Computed values

- Ga dangling bond back-bonded to three N atoms near the interface of SiO₂ on the polar faces of Al₀.₂₅Ga₀.₇₅N, 0.6 Å into the Al0.25Ga0.75N from interface 1, the metal face, (0001), of Al0.25Ga0.75N against SiO2, total charge 0, reaction: among the atoms of Ga• + H2S, a step that breaks Ga-O and S-H and forms Al-S, Ga-O and O-H: r2SCAN meta-GGA (remark: one path at one site in one model; not checked against measurements) energy of the initial state relative to the neutral dangling bond alone and H2S in the gas -0.35 eV, energy of the final state relative to the neutral dangling bond alone and H2S in the gas -0.50 eV